First-principles data

According to PBEsol, the neutral point defect V_Ga (next to 4 P) in ordered Al0.25In0.25Ga0.5P0.75As0.25 (Pm, no. 6) (pure-element reservoirs, 32-atom supercell) has a defect formation energy of 4.14 eV. At the PET-OMat-S (machine-learned potential) level, the neutral point defect In_i in ordered InP0.8Sb0.2 (Cm, no. 8) (pure-element reservoirs, 30-atom supercell) shows a defect formation energy of 1.98 eV. According to MS2, the neutral point defect V_Ir in hexagonal close-packed Ir (pure-element reservoirs, 36-atom supercell) (remark: doubtful: it includes the strain energy of another functional's geometry) has a defect formation energy of 1.62 eV. Experimentally, Ir (Fm-3m) has a vacancy formation energy of 1.97 eV. At the PBEsol level, the neutral point defect V_O (site 2 of 6) in ordered Hf0.75Zr0.25O2 (Amm2, no. 38) (pure-element reservoirs, 24-atom supercell) shows a defect formation energy of 6.31 eV.